Task: estimate the r2SCAN+rVV10 result for a neutral magnesium-site vacancy (VMg) in Mg₂ZnTe₃ [Cc, No. 9] (in the magnesium-rich limit).
Answer: E_form 4.09 eV

Q: What does DFT (r2SCAN) give for a neutral lanthanum-site vacancy (VLa) in LaFeGeH [P4/nmm, No. 129] (in the lanthanum-rich limit)?
A: The E_form is 4.68 eV.

Task: estimate the DFT (r2SCAN) result for a neutral hafnium-site vacancy (VHf) in Pt₂HfSi [Cmcm, No. 63] (in the hafnium-rich limit).
Answer: E_form 2.88 eV

Q: What does DFT (r2SCAN) give for a neutral nitrogen-site vacancy (VN) in rock-salt gallium(III) nitride [Fm3̄m, No. 225] (in the nitrogen-rich limit)?
A: The E_form is 1.96 eV.

Task: estimate the DFT (r2SCAN) result for a neutral gallium-site vacancy (VGa) in BaAu₅Ga₃ [Cmcm, No. 63] (in the gallium-rich limit).
Answer: E_form 1.05 eV

Task: estimate the r2SCAN+U result for a neutral oxygen-site vacancy (v_{O}) in Ni₂VO₂(BO₃) [P2₁2₁2, No. 18] (in the oxygen-rich limit).
Answer: E_form 4.99 eV

Task: estimate the r2SCAN+rVV10 result for a neutral tellurium-site vacancy (VTe) in Ta₃Pd₃Te₁₄ [P2₁/m, No. 11] (in the tellurium-rich limit).
Answer: E_form 1.16 eV

Task: estimate the DFT (r2SCAN) result for a neutral indium-site vacancy (VIn) in Sc₂InN [P6₃/mmc, No. 194] (in the indium-rich limit).
Answer: E_form 2.15 eV